Calculated properties

the aqueous equilibrium [In(H2O)6]³⁺ + C9H6NO⁻ ⇌ [In(C9H6NO)(H2O)4]²⁺ + 2 H2O, ligand, in any protonation state: 8-hydroxyquinolinate / ωB97M-V/SMD//B3LYP-D4 with 12 explicit outer waters (remark: this method missed its lab check; the method's mean absolute error on like measurements is 1.8 log units) / log10 of the stability constant at 25 °C: 15.1 / ΔG°_rxn(25 °C): -86.1 kJ/mol
alpha-tellurium(IV) oxide in P4_12_12, F_O / DD-RSH-CAM (remark: the host's gap may be too wide; this method missed its lab check) / charge-state transition level (+1/-1) referenced to the VBM: 3.20 eV / charge-state transition level (+1/-1) under the CBM: 1.73 eV
baddeleyite (zirconium(IV) oxide), Cr_i, chemical potentials referenced to the elemental phases / HSE06 hybrid DFT (remark: a lower state may be missing; a hybrid suits this metal reservoir poorly; not checked against measurements) / defect formation energy at the valence band maximum (q = 0): 3.59 eV / defect formation energy at the valence band maximum (q = -1): 8.60 eV
gaseous Mo(MeCp)2, name: bis(methylcyclopentadienyl)molybdenum / ωB97X-D3(BJ) / q_Hirshfeld(Mo): 0.36 e / Hirshfeld charge on each methylcyclopentadienyl ligand: -0.18 e / Hirshfeld spin density on Mo: 1.65 / Hirshfeld spin population on each methylcyclopentadienyl ligand: 0.18
ZrP in Fm-3m, r2SCAN structure / HSE06 hybrid DFT / average Fermi velocity: 9.83 ×10⁵ m/s
amorphous In-Ga-O with In:Ga = 1:2, O atom (bonded to 1 In and 2 Ga; 2.74 Å from the defect) at interstitial H (charge -1; as H on metal; nearest metals Ga at 1.8 Å, In at 1.9 Å, In at 2.7 Å, Ga at 2.9 Å and Ga at 3.4 Å) / r2SCAN meta-GGA (remark: not checked against measurements; a learned potential made the glass; usually not the lowest form at this charge; without the cell's charged background, about 0.2 eV higher per unit of positive charge; with the core hole its sign may differ) / initial-state O 1s core-level binding energy shift relative to the O average in the defect-free film: -0.46 eV / initial-state chemical shift of the O 1s XPS binding energy from the same atom's defect-free value: -0.06 eV
Al_In + H near the interface of amorphous Al2O3 on amorphous In3GaZn2O8, depth in a-In3GaZn2O8 = 6.6 Å, relative to interface 1 / TASK (remark: one site in one model; shallow levels aren't counted) / charge state stable throughout the band gap of amorphous In3GaZn2O8: 1 e
Ru in P63/mmc, Sc on Ru's site / RPBE + defect scattering theory / Δρ_0,avg/c in the dilute limit: 5.61 μΩ cm per at.%
amorphous In-Ga-Zn oxide (In:Ga:Zn = 4:1:1), O atom (neighbours Zn at 1.98 Å (which has 5 O), In at 2.13 Å (4 O), In at 2.16 Å (6 O), In at 2.22 Å (6 O); 2.96 Å from the defect) at an O vacancy (charge 0; the missing O was bonded to 2 In, 1 Ga and 1 Zn; nearest metals Ga at 1.3 Å, In at 2.0 Å, In at 2.4 Å, Zn at 2.5 Å and In at 3.5 Å), 1 eV broadening, energy scale calibrated to ZnO's measured peak / LAK with a full core hole on r2SCAN geometries (remark: not checked against measurements; a learned potential made the glass) / cross section at the 1st of 5 maxima in the O K-edge NEXAFS spectrum: 0.69 Mb / oxygen K-edge photoabsorption cross section at peak 2 of 5: 0.84 Mb / O K-edge absorption cross section at the 3rd of 5 peaks: 0.75 Mb / absolute height of the 4th of 5 oxygen K-edge XAS peaks: 0.64 Mb / absolute height of the 5th of 5 oxygen K-edge XAS peaks: 0.48 Mb
monoclinic HfO2 in P21/c, vacancy of Hf, net spin 1 μB at charge +1 and 0 μB at charge 0 / HSE06 hybrid DFT (remark: the same atoms are lower as another defect; such energies were too low in their lab check) / E_em^vert (e⁻ capture, initial q = +1): 3.44 eV
beta-Si3N4 in P63/m, Os on Si's site, net spin 1 μB at charge -1 and 0 μB at charge -2, in a metastable form at charge -2 / HISS (remark: one charge is never the lowest (negative U); a lower electronic state was found; this method missed its lab check) / charge-state transition level (-1/-2) referenced to the VBM: 5.25 eV / charge-state transition level (-1/-2) under the CBM: 1.37 eV
bare bixbyite Y2O3(111), reaction Y* + NbCl5(g) → [1 Nb in Y's place, with 2 Cl adsorbed]* + YCl3(g) at a top Y atom (originally bonded to 5 O), 1.94 nm² cell / rev-vdW-DF2//r2SCAN+rVV10 (remark: not checked against measurements) / energy change of the conversion reaction: -4.30 eV
orthorhombic Pca2₁ Hf0.5Zr0.5O2, (111) layer under equibiaxial strain of +3%, one Hf16Zr16O64 special quasi-random cell, domain-wall-free switching with interchange of spacer and polar sublayers / GGA-PBEsol (remark: the same calculation in r2SCAN+rVV10 missed its lab check; another path to the same state is lower; real films switch at far lower fields) / forward-switching intrinsic E_c, from the steepest gradient of the energy–polarization path: 12.2 MV/cm / backward-switching intrinsic E_c, from the steepest gradient of the energy–polarization path: 12.0 MV/cm
elementary step SiH3SiH* + * → SiH3* + SiH* on Si-terminated TaSi2(10-12) / harmonic transition-state theory on r2SCAN+rVV10//rev-vdW-DF2 (remark: the same calculation in rev-vdW-DF2 missed its lab check on barriers) / log10 of the forward rate coefficient in s⁻¹ at 200 °C: 4.5 / log10 of the forward rate coefficient in s⁻¹ at 300 °C: 6.0 / log10 of the forward rate coefficient in s⁻¹ at 400 °C: 7.1 / common logarithm of the rate constant of the back reaction in s⁻¹ per site, at 300 °C and unit coverages: 4.1
L12 Pt3Ag in Pm-3m, r2SCAN structure / r2SCAN + Boltzmann transport with a constant mean free path (remark: not checked against measurements) / three-axis average of the transverse orbital MR at a field-mean free path product of 100 T nm: 2.5 % / three-axis average of the transverse orbital MR at a field-mean free path product of 1000 T nm: 54 % / longitudinal Lorentz-force magnetoresistance Δρ/ρ_0 (three-axis mean, B × mean free path = 100 T nm): 1.2 % / longitudinal Lorentz-force magnetoresistance Δρ/ρ_0 (three-axis mean, B × mean free path = 1000 T nm): 20 %
C2H6 adsorbed on Ni(111) / optB88-vdW//rev-vdW-DF2 (remark: the same calculation in rev-vdW-DF2 missed its lab check on binding energies) / harmonic Gibbs free energy of adsorption at 10 Pa and 200 °C: 0.64 eV / harmonic Gibbs free energy of adsorption at 10 Pa and 300 °C: 0.83 eV / harmonic Gibbs free energy of adsorption at 10 Pa and 400 °C: 1.01 eV